Within DFT-r2SCAN, the HfSi31(110) surface (space group I-43m) is found to have an E_vac − E_VBM of 5.2 eV.
LiSc2Ru (space group Fm-3m) was studied in DFT-r2SCAN, where its E_f equals -0.3 eV atom⁻¹.
Within r2SCAN+rVV10, the Pa3Al(100) surface (space group I4/mmm) is found to have an E_surf of 2.0 J m⁻².
C on N's site in wurtzite GaN (space group P63mc) was studied in the study of a defect (r2SCAN, against HSE06's band edges), where its mid-gap defect formation energy in the most favourable chemical-potential limit equals 2.03 eV.